First-principles data

amorphous In-Ga mixed oxide with a molar In-to-Ga ratio of 1:2, Ga atom (bonded to 4 O; 3.05 Å from the defect) at interstitial H (charge -1; as a hydroxyl; nearest metals Ga at 2.3 Å, Ga at 2.6 Å, Ga at 2.7 Å, In at 2.8 Å and Ga at 3.1 Å) / r²SCAN (remark: such values missed their lab check; a learned potential made the glass; metals trap two of the electrons, and in HSE06 such forms are almost never as stable as charge +1; includes a lasting rearrangement of the glass) / ⁷¹Ga quadrupole coupling constant (C_Q) -17.6 MHz / η (EFG) 0.28
gaseous C3F6, name: hexafluoropropene / binary-encounter-Bethe (BEB) theory on Hartree-Fock orbitals with an ωB97M-V threshold (remark: not checked against measurements) / energy of the electron-impact ionisation cross-section maximum 122 eV
gaseous PtH2, name: platinum dihydride / ωB97M-V//ωB97X-D3(BJ) / energy change of the cation on relaxation from the neutral geometry -0.01 eV / energy change of the anion on relaxation from the neutral geometry -0.51 eV
Cl-Si(100) surface (2×1, 1 Cl on each dimer atom), etch step (*O)(*Si)(*SiCl)SiCl + HCl(g) → (*O)(*SiCl)SiCl2 + *SiH (HCl breaking the Si-Si back bond; O inserted in one of its back bonds), in-plane cell area of 1.18 nm² / HSE06-D3(BJ)//r2SCAN+rVV10 with a ωB97M-V cluster correction (remark: r2SCAN+rVV10 missed its lab check on barriers; a lower path may exist) / E(TS) − E(adsorbed reactants) 2.19 eV / transition-state energy minus the sum of the isolated reactant energies 2.05 eV / ΔE‡_rev 2.69 eV / overall barrier height (largest energy of any state relative to any preceding state) 2.19 eV
one Cl atom on free-standing monolayer h-BN with a divacancy / RPBE-D3(0) on r2SCAN+rVV10 geometries (remark: r2SCAN+rVV10 missed the one such barrier measured; bonds of the sheet break open; only between two bound sites, not for getting free; leaving the opening costs more; partly strain, at r2SCAN+rVV10's lattice constant) / E_a for sheet penetration from the landing site 1.01 eV
the gas-phase reaction SiMe3(OEt) + HF → SiMe2F(OEt) + CH4 / transition-state theory on ωB97M-V//PBE0-D3(BJ) (remark: not checked against measurements; the barrier from the reactants' complex may be much higher) / lg(k′/s⁻¹) at 200 °C and 100 Pa coreactant partial pressure, pseudo-first-order -11.7 / lg(k′/s⁻¹) at 300 °C and 100 Pa coreactant partial pressure, pseudo-first-order -9.2 / lg(k′/s⁻¹) at 400 °C and 100 Pa coreactant partial pressure, pseudo-first-order -7.5
elemental mercury (Hg) [R-3m, rhombohedral], relaxed using the r2SCAN functional / r2SCAN + Boltzmann transport with a constant relaxation time (remark: this method missed its lab check on Hall coefficients for a constant mean free path; the lattice has imaginary phonons at 295 K in one or more functionals) / ordinary Hall effect (OHE) coefficient in a weak a-axis magnetic field at 295 K (negative for electrons) -0.758 ×10⁻¹⁰ m³/C / 295 K low-field ordinary Hall coefficient (B along c, electrons negative, holes positive) -0.609 ×10⁻¹⁰ m³/C / 295 K ordinary Hall coeff. (low field, avg. over directions, − for electrons, + for holes) -0.709 ×10⁻¹⁰ m³/C
clean (100)-oriented TiN surface, reaction Mo(PhEt)2 → Mo(PhEt)* + PhEt* (Mo(PhEt)2 = bis(ethylbenzene)molybdenum) at a full inhibitor layer of trimethoxy(propyl)silane (bound by Si(nPr)(OMe)3 → SiC5H13O2* + CH3O*; 1.7 per nm²), supercell area of 1.78 nm² / optB88-vdW//r2SCAN+rVV10 (remark: not checked against measurements; from a constrained structure, not a true saddle) / transition-state level, with the zero of energy at the separated reactants 3.92 eV / E_TS − E_IS, with the adsorbed state as initial state (IS) 4.77 eV / increase in TS energy caused by the inhibitor, relative to the uninhibited surface, each at its best site 4.08 eV
amorphous In-Ga-Zn oxide (In:Ga:Zn = 4:2:3), O atom (bonded to 2 In and 2 Zn; 3.64 Å from the defect) at interstitial H (charge +1; as a hydroxyl; nearest metals Zn at 2.4 Å, Zn at 2.5 Å, Ga at 2.6 Å, In at 2.7 Å and In at 2.8 Å) / HSE06 on r2SCAN geometries (remark: such values missed their lab check; a learned potential made the glass) / oxygen-17 quadrupolar coupling C_Q 2.44 MHz
wz-GaN alloyed with As at an anion fraction of 8.33%, lowest unconstrained ferroelectric switching pathway identified for 48 f.u., Ga48N44As4 supercell, zero external stress / GGA-PBEsol (remark: not checked against measurements) / ferroelectric switching barrier 112.6 meV per formula unit
tungsten disilicide (WSi2) [I4/mmm, tetragonal], C11b crystal, stretched equibiaxially in the (001) plane, thickness unconstrained / r²SCAN / change in volume when biaxially strained by 12% 22.0 %
Si0.5Ge0.5(100)-(2×1), with one Cl on each dimer atom, etch step (*Ge)2GeCl2 + H(g) → (*Ge)GeHCl2 + *Ge• (H• breaking the Ge-Ge back bond; once the site has reacted with 1 Cl2), at a site where one Ge atom starts bonded to Cl at 2.14, Cl at 2.25, Ge at 2.43, Ge at 2.53 Å, 1.22 nm² cell / r2SCAN+rVV10 (remark: includes the strain of a crowded layer; one random arrangement of the alloy) / length of the Ge–H bond formed in the reaction, in the product geometry 1.53 Å
bare W(110), C atom (bonded to H, N and C, and to W of the surface; one of 2 alike) of intact adsorbed 1,3-dimethylimidazol-2-ylidene, coverage 0.88 per nm² / PBEsol ΔSCF on r2SCAN+rVV10 geometries (remark: its lab check passed, but had no case like this) / C 1s XPS peak position on a Fermi-referenced binding-energy scale calibrated with one measured line 285.35 eV
otherwise H-covered Ge(001)-2×1, with its top layer of Si, band of the Si-H stretch of SiH2 bonded to two Ge (the higher in wavenumber of 2 such; one mode per cell) at the reacting site before the step Cl* + H* → HCl(g) (with both atoms from the first of two neighbouring top atoms that aren't dimerised (SiH-Cl and SiH-H); each site atom also has an outer H), simulation cell of 2.6 nm² / GGA-PBEsol (remark: not checked against measurements) / integrated IR absorption intensity per cell, polarised along the surface normal 3.7 km/mol
amorphous In-Ga-Zn oxide (In:Ga:Zn = 3:1:2), Zn atom (bonded to 4 O; 3.55 Å from the defect) at an O vacancy (charge 0; the missing O was bonded to 2 In and 1 Ga; nearest metals In at 1.5 Å, In at 1.6 Å, Ga at 2.9 Å, Ga at 3.1 Å and In at 3.4 Å) / r²SCAN (remark: not checked against measurements; a learned potential made the glass; it may ionize in a larger cell; includes a lasting rearrangement of the glass; with the core hole its sign may differ) / Zn 1s binding energy shift without final-state effects, relative to the Zn average in the defect-free film -0.33 eV / initial-state contribution to the Zn 1s binding energy shift, referenced to the same atom with no defect present -0.34 eV
*AlH2 → *AlH + *H on Al3Ti(110) (Al-terminated) / r2SCAN+rVV10//rev-vdW-DF2 (remark: this method puts whole depositions too far uphill) / reaction energy for separately adsorbed reactants and products 0.04 eV
gas-phase reaction Re(CO)5 → Re(CO)4 + CO / ωB97M(2)//PBE0-D3(BJ) (remark: not checked against measurements) / enthalpy of bond dissociation at 298 K 213.1 kJ mol⁻¹
[WO2(HPO4)(OH)2(H2O)]²⁻ anion in water, distorted octahedral, singlet, ligand bound by 1 phosphoryl O, protonated at phosphoryl O; ligand, in any protonation state: phosphate / ωB97M-V/SMD//B3LYP-D4 with no outer waters / IAO net charge q(W) 2.06 e / intrinsic atomic orbital (IAO) charge of the HPO4 ligand -1.63 e / ⟨q_IAO(O_oxo)⟩ -0.76 e / average net charge per OH⁻ ligand from IAO population analysis -0.46 e / IAO charge on the water ligand 0.02 e / IAO charge on the most positive H 0.415 e
gas-phase dissociative ionization e⁻ + MeSO3H → CH3SO3⁺ (rearranged) + H + 2 e⁻, parent molecule: methanesulfonic acid / PBE0-D3(BJ)//ωB97X-D3(BJ) (remark: not checked against measurements) / thermochemical threshold at 0 K 13.15 eV
nickel (Ni), N interstitial (N(i)), in the lowest-energy configuration along its migration path / RPBE (remark: this method missed its lab check) / trace of the relaxation volume tensor 8.0 Å3
isolated Zr⁰–Te⁰ atom pair, pair energy minus the sum of the isolated-atom energies, lowest state found / scalar-relativistic Hartree-Fock (remark: not checked against measurements) / interaction potential at an internuclear distance of 2.4 Å -1.738 eV
loss of neutral PH3 on electron ionization of gas-phase Ni(PH3) to leave Ni⁺ and 2 free electrons / B2GP-PLYP-D3(BJ)//ωB97X-D3(BJ) (remark: not checked against measurements) / thermochemical threshold at 0 K 9.68 eV
one H2 molecule on free-standing monolayer 1H-MoS2 with one S vacancy in the upper face, dissociated and chemisorbed / HSE06-D3(BJ) on r2SCAN+rVV10 geometries (remark: one such state, which may not be the lowest) / calculated Γ-point band gap (80-atom sheet supercell) 1.60 eV
Si(OEt)4 adsorbed on bare InP(110), undissociated, 0.68 molecules/nm² / r2SCAN+rVV10 (remark: this method missed its lab check) / electronic adsorption energy ΔE_ads, exothermic negative -1.47 eV
amorphous In-Zn mixed oxide with a molar In-to-Zn ratio of 1:5, Zn atom (neighbours O at 2.03, 2.06, 2.14 and 2.16 Å; H at 1.64 Å; nearest metal Zn at 2.62 Å; 1.64 Å from the defect) at interstitial H (charge -1; as H on metal; nearest metals Zn at 1.6 Å, Zn at 1.7 Å, Zn at 2.7 Å, Zn at 2.7 Å and Zn at 2.8 Å) / HSE06 ΔSCF on r2SCAN geometries (remark: not checked against measurements; a learned potential made the glass; usually not the lowest form at this charge; without the cell's charged background, about 0.2 eV higher per unit of positive charge) / Zn 2p core-level binding energy shift relative to the Zn average in the defect-free film 0.18 eV
molybdenum (Mo) [Im-3m, cubic], isolated [111] nanowire with a diameter of 0.86 nm, made, 10 atoms per period / PBEsol + non-self-consistent spin-orbit coupling on rescaled r2SCAN geometries (remark: functionals differ widely on its moments) / DOS at E_F 1.48 states/(eV atom)
Ti3Al [P63/mmc] / rev-vdW-DF2 (remark: not checked against measurements) / G_f at 200 °C (harmonic phonon calculation) -0.262 eV per atom / G_f at 300 °C (harmonic phonon calculation) -0.257 eV per atom / G_f at 400 °C (harmonic phonon calculation) -0.253 eV per atom
gaseous InH2Br, name: bromodihydridoindium / ωB97X-D3(BJ) / stockholder (Hirshfeld) charge on In 0.51 e / Hirshfeld net atomic charge on each hydrogen -0.12 e / stockholder (Hirshfeld) charge on Br -0.27 e
Cu(111) (clean) vs. a-SiO2 (4.1 OH nm⁻²), initial uptake of (cyclopentadienyl)trimethoxohafnium with no inhibitor, under 10 Pa of precursor / transition-state theory on r2SCAN+rVV10 (no better than guessing on published processes) (remark: this method missed its lab check on sticking probabilities; first steps on ideal surfaces, not a film's selectivity; one patch of a glass that a learned potential made; the limits are for a further step that takes 1 s or no time; the slab has a lower form; this approach missed its lab check on selectivity) / lower limit of log_10[R_uptake(Cu(111))/R_uptake(SiO2)] at 150 °C -1.7 / lower limit of log_10[R_uptake(Cu(111))/R_uptake(SiO2)] at 250 °C -5.2 / lower limit of log_10[R_uptake(Cu(111))/R_uptake(SiO2)] at 350 °C -6.0 / log10(uptake rate on Cu(111) / uptake rate on SiO2) at 150 °C, upper limit -0.2 / log10(uptake rate on Cu(111) / uptake rate on SiO2) at 250 °C, upper limit -1.3 / log10(uptake rate on Cu(111) / uptake rate on SiO2) at 350 °C, upper limit -1.8
IGZO (InGaZnO4) [P2/m, monoclinic], Os-for-Ga substitution (OsGa), cation-ordered cell, M = 1 μB at charge +2, M = 0 μB at charge +1 / DD-r2SCAN + one-dimensional multiphonon theory with HSE06 coupling (remark: the spin is unsure; other routes probably dominate; such values missed their lab check badly, and real capture can be far faster) / electron capture cross section by direct multiphonon emission at room temperature for the defect in charge state +2 1e-17 cm²
amorphous multicomponent oxide with In, Ga and Zn cations in a mole ratio of 1:2:1, O atom (neighbours Ga at 1.91 Å (which has 3 O), Zn at 1.97 Å (4 O), Zn at 2.04 Å (4 O), In at 2.47 Å (6 O); 3.07 Å from the defect) at an O vacancy (charge +1; the missing O was bonded to 1 In and 2 Ga; nearest metals Ga at 1.6 Å, Ga at 2.8 Å, In at 2.8 Å, In at 2.9 Å and Zn at 3.2 Å) / HSE06 on r2SCAN geometries (remark: not checked against measurements; a learned potential made the glass; this form is never the stable one in HSE06) / isotropic component of the ¹⁷O hyperfine tensor -45.4 MHz / smallest-magnitude principal component of the oxygen-17 hyperfine interaction -34.6 MHz / ¹⁷O hyperfine coupling A_yy (intermediate-magnitude principal value) -35.0 MHz / ¹⁷O hyperfine principal value (largest in magnitude) -66.6 MHz
lanthanum vacancy at the silicon-terminated (112) face of LaSi2 in the ThSi2 structure, bulk-terminated, minimum-surface-energy termination / RPBE + transition-state theory with r2SCAN vibrations (remark: the same calculation in r2SCAN missed its lab check on pure metals' adatoms; a lower path may exist; this ideal face wouldn't be stable in equilibrium) / lg D_defect (D in cm²/s, 300 °C, ⊥ [-110]) -17.0 / log₁₀ δD (surface mass transport, cm³/s, 100 °C, across [-110], stoichiometric) -38.2 / log₁₀ δD (surface mass transport, cm³/s, 300 °C, across [-110], stoichiometric) -28.3 / log₁₀ δD (surface mass transport, cm³/s, 400 °C, across [-110], stoichiometric) -25.5